Simulation summary

[PBEsol] Cd3 Pd4 (space group R-3, no. 148): average DOS within approximately ±0.4 eV of the Fermi level = 0.368 states/eV per atom